First-principles data

formula  theory  remark  log10 of the upper limit to the high-pressure-limit rate constant (s⁻¹) at 200 °C  log10 of the upper limit to the high-pressure-limit rate constant (s⁻¹) at 300 °C  log10 of the upper limit to the high-pressure-limit rate constant (s⁻¹) at 400 °C
gas-phase reaction ZrMe(OMe)3 → Zr(OMe)3 + Me  a collision-limit estimate on ωB97M(2)//PBE0-D3(BJ)  not checked against measurements  -14.1  -8.4  -4.3
gas-phase reaction InMe2(CF3) → InMe(CF3) + Me  a collision-limit estimate on ωB97M(2)//PBE0-D3(BJ)  not checked against measurements  -12.7  -7.4  -3.7
the gas-phase reaction SbH2Ph → SbH2 + Ph  a collision-limit estimate on PBE0-D3(BJ)  not checked against measurements  -12.2  -7.0  -3.3
gas-phase reaction WF4(OH)2 → WF4(OH) + OH  a collision-limit estimate on r²SCAN-D4//PBE0-D3(BJ)  not checked against measurements  -25.3  -17.7  -12.5